Within r2SCAN, BaCaSb(0 0 1) surface (No. 129) (slab thickness = 17.6 Å) is found to have a mean distance to the nearest neighbour of 3.395 Å, a distance between the film's outermost nuclei of 15.48 Å and a shortest distance between two atoms of 3.239 Å. A neutral aluminum-on-palladium antisite (12-fold site) in PtPd2Al (No. 69) (32 atoms per supercell) was studied in HSE06, where its density of states within about 0.4 eV of the Fermi level equals 0.316 states/eV per atom. In15FeSe16 (No. 156) was studied in r2SCAN+rVV10, where its largest spin moment on one atom equals 3.642 μB. A neutral vacancy on the magnesium sublattice in MgHfAl2 (No. 123) (32 atoms per supercell) was studied in r2SCAN+rVV10+SOC, where its density of states within about 0.4 eV of the Fermi level equals 0.305 states/eV per atom. Within HSE06, Au substituting for Ag in CaAg2Zn2 (I4/mmm) (1 in 10) is found to have a density of states within about 0.4 eV of the Fermi level of 0.364 states/eV per atom. Within r2SCAN, boron-site carbon in chalcopyrite CuBS2 (1 of 10 replaced) is found to have a lattice constant a of 4.987 Å, a lattice constant c of 9.077 Å, a mean distance from the doped site to its 4 nearest neighbours of 1.992 Å and a change in volume per atom of 0.376 %. Within rev-vdW-DF2, SnPbO3 (No. 148) (remark: doubtful: it includes the strain energy of another functional's geometry) is found to have a formation energy of -1.59 eV/atom. Within r2SCAN+SOC, YScIr(0 0 1) surface (No. 62) (slab thickness = 12.8 Å) is found to have a surface energy of 1.21 J/m2. Within r2SCAN, a neutral As-on-P antisite (site 1 of 2) in Ga4P3As (Cmc21) (32-atom cell) is found to have a mean outward shift of the defect site's first shell of neighbours of 0.058 Å and a largest shift of a host atom of 0.063 Å. Ga5NP3As(11-20) surface (No. 160) (slab thickness = 5.6 Å) was studied in r2SCAN+D3(BJ), where its electron affinity equals 4.69 eV. Within PBEsol, Cs2Tl3Br5 (No. 12) is found to have a formation energy of -1.28 eV/atom. Ga2SeTe2 (No. 8) was studied in r2SCAN, where its lattice constant a equals 7.269 Å, its lattice constant b equals 12.24 Å and its lattice constant c equals 4.145 Å. ScNi8P2 (No. 12) was studied in r2SCAN, where its formation energy equals -0.51 eV/atom. Within optB86b-vdW, SiO2(0 0 1) surface (No. 14) (slab thickness = 12.3 Å) is found to have an ionization energy of 8.43 eV. Experiment gives SiO2 (amorphous) an ionisation energy of 9.4 eV. Within LDA, InAl2As3(0 1 0) surface (No. 9) (slab thickness = 6.2 Å) is found to have a calculated smallest direct gap of 0.648 eV. The (001) surface of RhSbS (P213) (12.0 Å film) was studied in sX-LDA, where its ionization energy equals 5.38 eV. ordered SnS0.2Se0.8(1 1 0) surface (No. 139) (slab thickness = 11.8 Å) was studied in HISS, where its ionization energy equals 4.60 eV. BaMgSi(0 1 0) surface (No. 62) (slab thickness = 11.9 Å) was studied in LDA (remark: doubtful: the gap is so narrow that the bands may be crossed or inverted), where its calculated smallest direct gap equals 0.095 eV. Within HSE06, neutral carbon in an interstitial position in Au8Al (No. 12) (27 atoms per supercell) is found to have a density of states within about 0.4 eV of the Fermi level of 0.250 states/eV per atom. Within PBEsol, Mo substituting for Si in Zr2Si (I4/mcm) (1 in 8) is found to have a substitution energy of 3.27 eV. MgCuS2 (No. 156) was studied in PBEsol+DMFT, where its largest lasting moment of a d shell in the paramagnet equals 0.055 μB, its largest instantaneous moment of a d shell equals 0.554 μB and its mass enhancement of the quasiparticles equals 1.057. Tin-site bismuth in PtCuZn3Sn2 (No. 194) (1 of 12 replaced) was studied in LDA (remark: doubtful: it includes the strain energy of another functional's geometry), where its substitution energy equals 0.92 eV. Y4SiSe3(1 0 0) surface (No. 139) (slab thickness = 5.7 Å) was studied in r2SCAN, where its surface energy equals 0.66 J/m2. Within r2SCAN+SOC, Ti5WZn2(1 0 0) surface (No. 139) (slab thickness = 9.0 Å) is found to have a work function of 4.30 eV.